Calculated properties

Calculations on a surface Hf atom (bonded to 5 O, and to O of the adsorbate; 0.8 Å below the adsorbate-free surface's top heavy atom; one of 2 alike) beside intact adsorbed O3 on clean monoclinic HfO₂(001) surface (adsorbate coverage of 0.95 per nm²) with HSE06 ΔSCF on r2SCAN+rVV10 geometries (remark: its lab check passed, but had no case like this; the surface is metastable, as it has a lower form; at best metastable, as a reacted form is lower; a bond of the surface opens; less sure for a transition metal in a compound) yield a core-level Hf 4f7/2 binding-energy shift (relative to the substrate's own line) of 0.03 eV.